the reaction HCHO* → CH2* + O* on Ir(111) precovered with 13.6 F per nm², 1.03 nm² cell; r2SCAN+rVV10//rev-vdW-DF2 (remark: the same calculation in rev-vdW-DF2 missed its lab check on clean surfaces' barriers; the barrier may be too high, as the path starts above the reactants' lowest state; any barrier to entering the layer is left out); E_TS − E(gas-phase reactant) -0.38 eV
reaction SiCl2* → SiCl* + Cl* on Ni/Si-terminated NiSi(111) precovered with 3.5 Cl per nm², 1.16 nm² cell; optB88-vdW//rev-vdW-DF2 (remark: the same calculation in rev-vdW-DF2 missed its lab check on clean surfaces' barriers; the saddle has no imaginary mode on a rigid slab; the surface itself rearranges; the layer rearranges into a higher form than its reference, and a lower one may exist; any barrier to entering the layer is left out); E_TS − E(gas-phase reactant) -1.35 eV
elementary step CH3CCH* + * → CH3CC* + H* on RuAl(100) with Al termination; RPBE//rev-vdW-DF2; E_TS − E(gas-phase reactant) -0.02 eV
elementary step SiBrCl3* + * → SiBrCl2* + Cl* on NbSi2(10-12) with Si termination; RPBE//rev-vdW-DF2; E_TS − E(gas-phase reactant) 0.96 eV
reaction HI* → H* + I* on Al/Ni-terminated NiAl(110) precovered with 10.7 O per nm², 0.94 nm² cell; optB88-vdW//rev-vdW-DF2 (remark: the same calculation in rev-vdW-DF2 missed its lab check on clean surfaces' barriers; the surface itself rearranges; any barrier to entering the layer is left out; the saddle is mainly another motion than the bond's breaking); E_TS − E(gas-phase reactant) -0.16 eV
the reaction N2H4* → 2 NH2* on Rh(111) precovered with 4.0 Cl per nm², 1.01 nm² cell; rev-vdW-DF2 (remark: this method missed its lab check on clean surfaces' barriers; any barrier to entering the layer is left out); E_TS − E(gas-phase reactant) -1.15 eV
reaction Cu(acac)2* → Cu(acac)* + acac* on Al-terminated θ-CuAl2(001) precovered with 5.5 C2H5 per nm², 1.83 nm² cell, acac: acetylacetonate; r2SCAN+rVV10//rev-vdW-DF2 (remark: the same calculation in rev-vdW-DF2 missed its lab check on clean surfaces' barriers; the surface itself rearranges; the layer rearranges into a higher form than its reference, and a lower one may exist; getting through the layer probably has a higher barrier); E_TS − E(gas-phase reactant) -0.70 eV
dissociation step Si(CH3)3(N(CH3)2)(ad) → Si(CH3)3(ad) + N(CH3)2(ad) on the Mo(110) slab; RPBE//rev-vdW-DF2 (remark: a lower path, on which other bonds change too, may exist; only an estimate, as no saddle converged); E_TS − E(gas-phase reactant) 1.75 eV
reaction Ru(PhEt)(chd)* → Ru(cyclo[CH2CHCHCHCHCH])(PhEt)* + H* on Ru(0001) precovered with 5.0 H per nm², 1.59 nm² cell, PhEt: ethylbenzene, chd: 1,3-cyclohexadiene; RPBE//rev-vdW-DF2 (remark: the search may have missed a lower arrangement of the layer; any barrier to entering the layer is left out); E_TS − E(gas-phase reactant) 1.26 eV
elementary step SiH2I2* + * → SiH2I* + I* on Cu(111); r2SCAN+rVV10//rev-vdW-DF2 (remark: the same calculation in rev-vdW-DF2 missed its lab check; it probably has a faster way to split); E_TS − E(gas-phase reactant) -2.60 eV
*SiBr3N(CH3)2 → *N(CH3)2 + *SiBr3 on the Si-terminated (112) facet of tetragonal-phase MoSi2; RPBE//rev-vdW-DF2 (remark: only an estimate, as no saddle converged); E_TS − E(gas-phase reactant) 1.21 eV
the reaction CO2* → CO* + O* on Al/Ir-terminated IrAl(110); RPBE//rev-vdW-DF2; E_TS − E(gas-phase reactant) 0.50 eV
cyclo[CH(SiI3)CHCHCHCH](ads) → C5H5(ads) + SiI3(ads) over Si-terminated CoSi2 (111); RPBE//rev-vdW-DF2; E_TS − E(gas-phase reactant) 1.63 eV
SiF3CH3* → CH3* + SiF3* on Si-terminated C54-TiSi2(111); RPBE//rev-vdW-DF2; E_TS − E(gas-phase reactant) 1.99 eV
the reaction O2* → 2 O* on Ru/Si-terminated CsCl-type RuSi(110) precovered with 13.4 O per nm², 0.97 nm² cell; RPBE//rev-vdW-DF2 (remark: the layer has a lower arrangement that the search missed; the surface itself rearranges; the layer rearranges into a higher form than its reference, and a lower one may exist; may include a further rebuilding of the surface; the path may rise further; any barrier to entering the layer is left out; only an estimate, as no saddle converged); E_TS − E(gas-phase reactant) -1.36 eV
surface reaction Al(CH3CH(CH3)O)(CH3)2(ads) → Al(CH3)2(ads) + CH3CH(CH3)O(ads) on the Al termination of Al3Ti(110); r2SCAN+rVV10//rev-vdW-DF2 (remark: the same calculation in rev-vdW-DF2 missed its lab check; only an estimate, as no saddle converged; a reactant or product has no intact minimum); E_TS − E(gas-phase reactant) -1.52 eV
the reaction SiH2I2* → SiH2I* + I* on Si-terminated NiSi2(111); RPBE//rev-vdW-DF2; E_TS − E(gas-phase reactant) 0.67 eV
the reaction N2H4* → NH2NH* + H* on Hf/N-terminated HfN(100); RPBE//rev-vdW-DF2 (remark: the barrier may be too low, as DFT didn't follow the whole path); E_TS − E(gas-phase reactant) 0.10 eV
dissociation of adsorbed SiH3F into adsorbed SiH3 and an adsorbed F atom on Si-terminated IrSi(011) (axes b < a < c); RPBE//rev-vdW-DF2 (remark: it probably has a faster way to split); E_TS − E(gas-phase reactant) 0.73 eV
elementary step SiF3CH3* + * → SiF2CH3* + F* on W(110); RPBE//rev-vdW-DF2 (remark: DFT didn't follow the whole path); E_TS − E(gas-phase reactant) 0.85 eV
elementary step SiI3N(CH3)2* + * → SiI2N(CH3)2* + I* on Mo3Si(110) with Si termination; rev-vdW-DF2 (remark: this method missed its lab check; DFT didn't follow the whole path); E_TS − E(gas-phase reactant) -1.14 eV
splitting of the adsorbed aluminum acetylacetonate complex Al(acac)I2 into surface-bound Al(acac)I and I species on RhAl(110) terminated by a mixed Al–Rh plane, acac: acetylacetonate; RPBE//rev-vdW-DF2 (remark: the barrier may be too low, as DFT didn't follow the whole path); E_TS − E(gas-phase reactant) -1.44 eV